{"formula": "SiGeO4", "sg": "P21", "case": "(100) surface, 13.0 Å film", "xc": "r2SCAN", "ionization energy [eV]": 7.19}
{"formula": "B1 N1", "sg": "P6̄m2", "case": "isolated sheet, 2-layer", "xc": "PBEsol", "remark": "doubtful", "ionization energy [eV]": 5.94}
{"formula": "Na2Se3", "sg": "Cmc21", "case": "(110) surface, 5.8 Å film", "xc": "PBEsol", "ionization energy [eV]": 4.60}
{"formula": "Cs2ZrF6", "sg": "P-3m1", "case": "(10-10) surface, 21.4 Å film", "xc": "PBE", "ionization energy [eV]": 7.33}
{"formula": "S3 Se1 W2", "sg": "P2/m", "case": "isolated sheet, 4-layer", "xc": "rVV10", "ionization energy [eV]": 4.92}
{"formula": "S4 Sn1 Ti1", "case": "isolated sheet", "xc": "HSE06", "ionization energy [eV]": 7.01}
{"formula": "TiSnO4", "sg": "I-4m2", "case": "(100) surface, 5.7 Å film", "xc": "PBE", "ionization energy [eV]": 6.29}
{"formula": "3C-SiC", "case": "(110) slab, H-capped slab of thickness 10.8 Å", "xc": "PBEsol", "ionization energy [eV]": 5.07}
{"formula": "geikielite (MgTiO₃)", "sg": "R3̄", "case": "(0001) slab, film thickness 18.7 Å", "xc": "PBE", "ionization energy [eV]": 4.26}
{"formula": "As4 Ga5 P1", "sg": "R3m", "case": "(112̄0) slab, film thickness 6.0 Å", "xc": "r2SCAN+D3(BJ)-ATM", "ionization energy [eV]": 5.33}
{"formula": "Sn2PtS4Se2", "sg": "C2/m", "case": "sheet, 2 layers", "xc": "optB88-vdW", "ionization energy [eV]": 6.20}
{"formula": "cotunnite (PbCl2)", "sg": "Pnma", "case": "(010) surface, 6.7 Å film", "xc": "LDA", "ionization energy [eV]": 7.15}
{"formula": "Bi2 Ge1 Te4", "sg": "R3̄m", "case": "isolated sheet, 2-layer", "xc": "r2SCAN+rVV10", "ionization energy [eV]": 5.10}
{"formula": "PbSnO2", "sg": "P4mm", "case": "sheet, 3 layers", "xc": "LDA", "remark": "doubtful", "ionization energy [eV]": 2.53}
{"formula": "rock salt PbSe", "sg": "Fm3̄m", "case": "(110) slab, film thickness 4.4 Å", "xc": "HSE06", "ionization energy [eV]": 5.26}
{"formula": "AlBN2", "sg": "P3m1", "case": "(11-20) surface, 4.3 Å film", "xc": "r2SCAN", "ionization energy [eV]": 5.11}